Cr5Ge3 (I4/mcm): calculated and measured properties

### Lattice constant c
| source | value | notes |
|---|---|---|
| r2SCANh | 4.982 Å | calculated |
| vdW-DF2 | 4.929 Å | calculated |
| DFT (r2SCAN) | 4.964 Å | calculated |
| DFT (LDA) | 4.6 Å | calculated |
| revTPSS | 4.691 Å | calculated |
| r2SCAN+D3 | 4.913 Å | calculated |
| rev-vdW-DF2 | 4.687 Å | calculated |
| SCAN | 4.907 Å | calculated |
| hybrid DFT (HSE06) | 5.007 Å | calculated |
| vdW-DF3-opt2 | 4.677 Å | calculated |
| MS2 | 4.752 Å | calculated |
| DFT-PBE | 4.747 Å | calculated |
| DFT-PBEsol | 4.645 Å | calculated |
| optB88-vdW | 4.737 Å | calculated |
| lab | 4.783 Å | D8_m (W5Si3 type) |
| lab | 4.78 Å | tetragonal |
| lab | 4.786 Å | D8m |

### Lattice constant a
| source | value | notes |
|---|---|---|
| r2SCAN+D3 | 9.659 Å | calculated |
| AM05 | 9.188 Å | calculated |
| PBE0 | 10.04 Å | calculated |
| HSEsol | 9.904 Å | calculated |
| DFT (LDA) | 9.121 Å | calculated |
| DFT (r2SCAN) | 9.737 Å | calculated |
| optB86b-vdW | 9.276 Å | calculated |
| r2SCAN+rVV10 | 9.686 Å | calculated |
| vdW-DF2 | 9.637 Å | calculated |
| hybrid DFT (HSE06) | 10.04 Å | calculated |
| rev-vdW-DF2 | 9.279 Å | calculated |
| revTPSS | 9.29 Å | calculated |
| MS2 | 9.377 Å | calculated |
| DFT-PBEsol | 9.199 Å | calculated |
| lab | 9.427 Å | D8m |
| lab | 9.41 Å | D8_m (W5Si3 type) |